| Compound | Space group | Functional | Result | experimental value |
|---|---|---|---|---|
| GaS4SrY | #11 | r²SCAN | field gradient Vzz (Ga) 2.09 ×10²¹ V/m²; field gradient's asymmetry (Ga) 0.74; quadrupole coupling size (Ga) 8.64 MHz; highest NQR line (Ga) 4.69 MHz | - |
| Cu2FeGaO4 | P-3m1 | HSE | calculated least direct gap 1.92 eV | CuGa0.5Fe0.5O2 (alloy, delafossite, R-3m): optical gap 3.4 eV (film, direct) |
| BaAl2Ge2O8 | P21/c | r²SCAN | formation energy -2.69 eV/atom | - |
| Ag2Br8NaTc | #10 | r²SCAN | mean spins with what they induce (Tc) 2.78 μB | - |